Simulation summary

- hessite (Ag2Te): r2SCAN meta-GGA formation energy per atom -0.09 eV/atom [lab value: formation enthalpy -37.2 kJ/mol (298 K)]
- monoclinic MgAlO(PO4) (P2_1/c): r2SCAN meta-GGA formation energy per atom -2.95 eV/atom [lab value: MgAlO(PO4) (phase not stated): formation enthalpy -2394 kJ/mol]
- orthorhombic PdPS (Pbcn): r2SCAN+rVV10 formation energy per atom -0.51 eV/atom
- tetragonal CaFe2As2 (I4/mmm): r2SCAN meta-GGA formation energy per atom -0.58 eV/atom
- monoclinic BaRu3O9 (P2_1/m): r2SCAN meta-GGA formation energy per atom -1.34 eV/atom
- orthorhombic Ca5Si2O8(SO4) (Pnma): r2SCAN meta-GGA formation energy per atom -3.04 eV/atom
- beta-ZrSi (Cmcm): r2SCAN meta-GGA formation energy per atom -0.98 eV/atom [lab value: ZrSi (FeB type, Pnma): formation enthalpy -37 kcal/mol (298 K)]
- La2BiO2 (I4/mmm): r2SCAN meta-GGA formation energy per atom -2.93 eV/atom